First-principles data

Y2PdSb2 (P6_3mc, hexagonal) was studied in r2SCAN+rVV10, where its shear modulus equals 42 GPa and its Young's modulus equals 107 GPa. Within r²SCAN, Tm3Ni3Al (Cmcm, orthorhombic) is found to have a shear modulus of 28 GPa and a Young's modulus of 78 GPa. Within r²SCAN, Li4IrO4 (I4/m, tetragonal) is found to have a shear modulus of 27 GPa and a Young's modulus of 72 GPa. CuHg2InS4 (Pmn2_1, orthorhombic) was studied in r²SCAN, where its shear modulus equals 20 GPa and its Young's modulus equals 54 GPa.